Simulation summary

Cr2Se2S (space group Pna21, No. 33) by r²SCAN+rVV10 => computed band gap 0.37 eV
Fe16Ti4Hf3Sb (100) (space group P-43m, No. 215) by r2SCAN => work function φ 3.99 eV
Sr2YAlO5 (space group C2/m) by r2SCAN => density 5.24 g cm⁻³, cohesive energy 6.20 eV/atom
RuCo5La4 (space group C2/m, No. 12) by PBEsol => density 8.49 g cm⁻³, formation energy with respect to competing phases 11 meV/atom, DOS(EF) 0.80 per eV per atom
InThMo2N5 (space group P3) by r2SCAN => E_form -0.74 eV/atom
Cs2IF (10-14) (space group R-3m, No. 166) by r2SCAN => specific surface energy 0.07 J m-2
LaTh3Co2C4H2 (space group C2, No. 5) by r2SCAN => density 9.24 g cm⁻³, formation energy with respect to competing phases 119 meV/atom, cohesive energy 5.86 eV/atom, DOS(EF) 0.19 per eV per atom
Co2HfGe (space group Fm-3m) by r2SCAN => maximum local moment m_max 1.19 Bohr magnetons, saturation magnetization 0.43 T, spin polarization ratio at the Fermi energy (absolute value) 100 %, energy by which FM order is favored over the best competing order 142 meV per magnetic atom